First-principles data

At the r²SCAN+rVV10 level, LaY4Bi5 in No. 71 shows a maximum ρλ over the transport axes of 87.1 ×10⁻¹⁶ Ω m².